At the PBEsol level, orthorhombic ordered Hf0.25Zr0.5Ti0.25O2 (space group C222) shows a conduction-band effective mass of 0.82 m_0.

At the r2SCAN+D3(BJ)-ATM level, orthorhombic Al2O3 (space group Pna21) (+2% biaxial strain in the (001) plane, other dimensions held) shows a conduction-band effective mass of 0.38 m_0.

At the revPBE+D3(BJ) level, monoclinic ordered Cs0.5Rb0.5I4 (space group Pc) (remark: doubtful) shows a conduction-band effective mass of 1.99 m_0.

At the PBE+D3 level, hexagonal ordered Ge1.5Si1.5N4 (space group P-6) shows a conduction-band effective mass of 0.41 m_0.

At the PBEsol level, monoclinic H2CdGeO4 (space group Pm) (-3% biaxial strain in the (001) plane, other dimensions held) shows a conduction-band effective mass of 0.28 m_0.

When TiO2 (anatase, I41/amd) is measured, the electron mass is 1 m_e (approximate). According to LDA, columbite TiO2 (remark: doubtful) has a conduction-band effective mass of 1.93 m_0.

According to PBEsol, monoclinic PbTe2O5 (space group P21/c) (remark: doubtful) has a conduction-band effective mass of 0.84 m_0.

At the r²SCAN level, cubic ordered PbZr0.5Ti0.5O3 (space group Fm-3m) (remark: doubtful) shows a conduction-band effective mass of 0.79 m_0.

At the LDA level, WMoTe4 (space group Pmmn) (+0.75% uniaxial strain along [001]) (remark: doubtful) shows a conduction-band effective mass of 0.58 m_0.

At the PBEsol level, calcite-type GaBO3 (-0.5% uniaxial strain along [1-100]) shows a conduction-band effective mass of 0.58 m_0.

According to PBEsol, monoclinic BaPSe3 (space group P21/c) (on the lattice of BaPS3) has a conduction-band effective mass of 0.61 m_0.

According to PBE+D3, hexagonal ordered AlSe0.5S0.5 (space group P-6m2) has a conduction-band effective mass of 0.71 m_0.

According to optB88-vdW, Mo3WS8 (space group Imm2) (remark: doubtful) has a conduction-band effective mass of 0.64 m_0.

According to LAK, rhombohedral CdInAlO4 (space group R3m) has a conduction-band effective mass of 0.27 m_0.

At the WC level, a 2D sheet of ordered Sn0.5Ge0.5S0.5Se0.5 (+2% uniaxial strain along a shortest lattice vector, other dimensions held) (remark: doubtful) shows a conduction-band effective mass of 0.16 m_0.

According to PBEsol, monoclinic ordered In0.25Ga0.25Al0.5P (space group Pm) (+1.5% uniaxial strain along [010]) has a conduction-band effective mass of 0.28 m_0.